BaNb7O9 (space group #123), Bi replacing Nb (BiNb) (site 3 of 3), 1/14 substitution | r2SCAN+SOC (remark: doubtful: it includes the strain energy of another functional's geometry) | substitution energy: 5.3 eV
HfPd6Ag (space group #123), Cu replacing Ag (CuAg), 1/4 substitution | DFT-PBEsol | substitution energy: 0.0 eV
W2MoVS8 (space group #44), P replacing S (P_S) (site 3 of 4), 1/16 substitution | DFT (r2SCAN) (remark: doubtful: it includes the strain energy of another functional's geometry) | substitution energy: 1.9 eV
LaNiSb (space group #194), Si replacing Sb (SiSb), 1/8 substitution | DFT (LDA) (remark: doubtful: it includes the strain energy of another functional's geometry) | substitution energy: 0.5 eV
Rh2PdAl3 (space group P4/mmm), Ni substituting for Pd, 1 in 4 | MACE-MPA-0 (machine-learned potential) | substitution energy: 0.5 eV
Zr2AgS4 (space group #141), Hf replacing Zr (HfZr), 1/8 substitution | mBEEF (remark: doubtful: it includes the strain energy of another functional's geometry) | substitution energy: 0.2 eV
Ga7Te10 (space group #155), Sb replacing Te (SbTe) (site 1 of 5), 1/20 substitution | DFT-PBEsol | substitution energy: 0.8 eV
zircon-type YVO4, Sn replacing vanadium (Sn_V), 1/6 substitution | OFR2 (remark: doubtful: it includes the strain energy of another functional's geometry) | substitution energy: 7.0 eV
Sn3CuO4, P substituting for O (next to 4 Sn) in a sheet, 1 in 16 | hybrid DFT (HSE06) | substitution energy: 5.2 eV
Cu3SbSe4 (space group I-42m), Te substituting for Cu (site 2 of 2), 1 in 12 | DFT-PBEsol | substitution energy: 1.4 eV
CaAg2 (space group #74), Y replacing Ca (YCa), 1/8 substitution | PET-OMAD-S (machine-learned potential) | substitution energy: 0.0 eV
A15 V3Au (space group Pm-3n), Zn substituting for Au, 1 in 8 | DFT (r2SCAN) | substitution energy: 0.0 eV
Ba2Cu4GeSb3 (space group #21), Pb replacing Sb (PbSb) (4-fold site), 1/9 substitution | DFT (r2SCAN) | substitution energy: 0.7 eV
HfMoNi6 (space group P-6m2), Mn substituting for Ni (site 1 of 2), 1 in 18 | DFT (r2SCAN) | substitution energy: 0.9 eV
Ti2VMo2 (space group #166), Hf replacing Ti (Hf_Ti), 1/14 substitution | DFT (r2SCAN) | substitution energy: 0.4 eV
NiAg2CuO4 (space group P2/m), Pt substituting for Ni, 1 in 4 | DFT-PBEsol | substitution energy: 0.8 eV
HfZr2TiSe8 (space group P3m1), Cl substituting for Se (site 7 of 8), 1 in 32 | r2SCAN+D3(BJ) | substitution energy: -0.4 eV
Hf2S (space group #194), Mg replacing Hf (MgHf), 1/16 substitution | AM05 (remark: doubtful: it includes the strain energy of another functional's geometry) | substitution energy: 0.8 eV
Ta2AlC MAX phase (space group #194), Co replacing Ta (CoTa), 1/16 substitution | DFT (r2SCAN) | substitution energy: 2.5 eV
Ta2CoSi2 (space group #12), Ni replacing Co (NiCo), 1/6 substitution | DFT (r2SCAN) | substitution energy: -0.2 eV
WMo2Cr (space group #216), Cu replacing Cr (CuCr), 1/8 substitution | PET-OMat-S (machine-learned potential) | substitution energy: 1.1 eV
BaIrGe (space group #129), Si replacing Ge (SiGe), 1/16 substitution | DFT (r2SCAN) | substitution energy: -0.5 eV
AuAg2S2 (space group #139), N replacing S (NS), 1/10 substitution | HSE06+D3(BJ) | substitution energy: 4.0 eV
Mg2Zn2S3Se (space group #160), Cd replacing Zn (CdZn) (next to 4 S), 1/8 substitution | hybrid DFT (HSE06) (remark: doubtful: it includes the strain energy of another functional's geometry) | substitution energy: 0.3 eV
Mg4Au2Zn (space group R-3m), Sn substituting for Zn, 1 in 7 | hybrid DFT (HSE06) (remark: doubtful) | substitution energy: 0.5 eV
Bi2Si3O9 (space group #176), Ag replacing Bi (AgBi), 1/4 substitution | rev-vdW-DF2 (remark: doubtful: it includes the strain energy of another functional's geometry) | substitution energy: 5.5 eV
YZrZn2 (space group #225), Sc replacing Y (ScY), 1/8 substitution | DFT-PBEsol | substitution energy: -0.2 eV
Ca3LaPd4 (space group #123), Ba replacing La (BaLa), 1/4 substitution | DFT-PBEsol | substitution energy: 0.8 eV
Ba2GeTe2F2 (space group #115), S replacing Te (STe), 1/8 substitution | DFT (r2SCAN) | substitution energy: -0.3 eV
KIrS2 (space group #160), Sb replacing S (SbS) (site 1 of 2), 1/14 substitution | rev-vdW-DF2 | substitution energy: 2.6 eV
Sn2TiO4 (space group P42/mbc), Au substituting for Sn, 1 in 8 | DFT (r2SCAN) | substitution energy: 2.4 eV
ScNi2Ge2 (space group #139), Y replacing Sc (YSc), 1/5 substitution | N12 (remark: doubtful: it includes the strain energy of another functional's geometry) | substitution energy: -0.5 eV